DFT results

monoclinic HfO2 in P21/c, Ca on Hf's site next to a vacancy of O, charge -1, spin 1/2, on the O site with 3 Hf at a mean 2.08 Å, about C1 symmetry, nucleus: Hf with 6 O at 2.03 to 2.22 Å, with the most spin / DD-PBE0 on HSE06 geometries (remark: hardly checked against measurements for such a metal; the orbital term is left out, and may be large; the isotropic part lacks core polarization) / isotropic hyperfine coupling constant of ¹⁷⁷Hf: 207 MHz / ¹⁷⁷Hf dipolar HFC A_dip (A∥ = A_iso + 2A_dip): 15.1 MHz